Compound, Space group, System, Method, Remark, CBM effective mass [mₑ]
TiSi₄C₅, "Imm2, orthorhombic", -, DFT (LDA), -, 0.40
PbZn₃Se₂Te₂, "Cm, monoclinic", -, HISS, -, 0.22
MgCdSSe, "P6₃mc, hexagonal", -, DFT-PBEsol, -, 0.14
AuAlO₂, "Pna2₁, orthorhombic", -, AM05, doubtful: it relaxed to a cell whose proportions differ from the given one's by over 8%, 0.82
Al₂CO, "P4̄m2, tetragonal", -, DFT-PBEsol, -, 0.25
MgZn₂F₆, "P3̄1m, trigonal", -, WC, -, 0.49
Sr₂OPo, "P4/nmm, tetragonal", -, DFT-PBEsol, -, 0.31
Cs₅HF₄, "C2/m, monoclinic", -, DFT-r2SCAN, doubtful, 0.67
Zn₃PI₃, "Pm, monoclinic", -, DFT (LDA), -, 0.16
Sc2O2S, P-3m1, -, DFT-HSE06, -, 0.74
InAlBP3, Cm, -, DFT-r2SCAN, doubtful, 0.35
Sb₄O₇, "P1̄, triclinic", -, DFT-PBEsol, -, 0.88
AsTeF, P63mc, -, DFT-r2SCAN, doubtful, 0.28
Cd₃ZnSTe₃, "R3m, rhombohedral", -, DFT-PBEsol, doubtful: the gap is so narrow that the bands may be inverted, 0.06
Sr₂OBr₂, "Ibam, orthorhombic", -, DFT-PBEsol, -, 0.33
CaCdC2N4, R-3m, 1 + 1 superlattice, LAK, -, 0.62
K₄Pd₂S₃O₃, "Cm, monoclinic", -, DFT-PBEsol, doubtful, 1.56
Rb₂TaSCl₅, "I4mm, tetragonal", -, OFR2, doubtful, 1.62
Sc₂Hf₂O₇, "C2/m, monoclinic", -, TASK, -, 2.01
CaAlGa₃O₇, "P1, triclinic", -, r2SCAN+D3(BJ)-ATM, -, 0.39
InGaAl₃Sb₅, "Imm2, orthorhombic", -, DFT-PBEsol, -, 0.06
In₇P₆As, "R3m, rhombohedral", -, MGGAC, -, 0.11
Al₆PSb₅, "P3m1, trigonal", -, DFT-r2SCAN, -, 0.19
HgI₂Br, "P1, triclinic", -, rVV10, -, 0.40